DFT results

formula	symmetry	case	theory	remark	result
MgIn₂SnO₆	R3, no. 146	neutral interstitial Xe, 40-atom supercell	GW (G0W0@r²SCAN)	-	calculated width of the largest electronic gap close to E_F 3.013 eV; calculated ε(lowest unoccupied) − ε(highest occupied) 3.013 eV
elpasolite-type K₂LiFeF₆	Fm3̄m, no. 225	neutral Li-on-Fe antisite, 40-atom cell, chemical potentials of the pure elements	DFT (PBEsol)	-	energy of formation 1.88 eV
HfZrCo2Zn2	Pm	-	MS-PBEl	-	near-Fermi-level density of states (DOS, window half-width ≈ 0.4 eV) 0.579 states/eV per atom
Sr₄Au₂N(100) surface	I4/mmm, no. 139	7.6 Å thick	SevenNet-0 (machine-learned potential)	-	surface energy 0.30 J m-2
Zr₄Sn	Imma, no. 74	-	PET-OMat-S (machine-learned potential)	-	Voigt–Reuss–Hill shear modulus 31.35 GPa; Young's modulus (Voigt–Reuss–Hill average) 84.54 GPa; Poisson's ratio (Voigt–Reuss–Hill average) 0.348
LaNiCuGa(112̄0) surface	R3m, no. 160	4.2 Å thick	HSE12s	-	E_vac − E_F 3.66 eV
Hf₃PdNiAuAl₃	P3, no. 143	neutral missing Hf atom, 27-atom cell, chemical potentials of the pure elements	SevenNet-0 (machine-learned potential)	-	energy of formation 2.06 eV
CoCu2Al4	R-3m	neutral Al-on-Cu antisite, 28-atom cell	r²SCAN+rVV10	-	near-Fermi-level density of states (DOS, window half-width ≈ 0.4 eV) 0.388 states/eV per atom; spin polarization around the Fermi energy -24.00 %; total spin moment m_s of the cell 3.58 Bohr magnetons; largest local spin magnetic moment μ_spin 1.046 Bohr magnetons
CsMnBiCl6	P312	(11-20) surface, 3.4 Å film	r²SCAN+rVV10	-	magnetic moment per atom 0.56 μB per atom
IrRh₂CoAl₄(112̄0) surface	R3̄m, no. 166	10.4 Å thick	r²SCAN+rVV10	doubtful: it includes the strain energy of another functional's geometry	surface energy 2.39 J m-2
La₅GaSe₄(100) surface	I4/m, no. 87	4.8 Å thick	DFT (r2SCAN)	-	surface energy 0.90 J m-2
PbSnSSe	R3m	(11-20) surface, 4.2 Å film	DFT (r2SCAN)	doubtful: the cells may differ in a second way, such as a distortion that only some of them made, so their differences needn't come from the stated change	calculated band gap 1.53 eV